Computed values

At the DFT (r2SCAN) level, Hf3 O32 Sr24 W1 (P4/mmm) (remark: the magnetic order is undecided) shows a magnetic moment of 0.03 μB per atom.
According to DFT (r2SCAN), SrMnO3 (Pm-3m) has a magnetic moment of 0.00 μB per atom.
At the r²SCAN+rVV10 level, In1 Na1 Te2 (I4/mcm) shows a magnetic moment of 0.00 μB per atom.
According to DFT (r2SCAN), Mn1 Sb31 Sc32 (Im3̄m) has a magnetic moment of 0.24 μB per atom.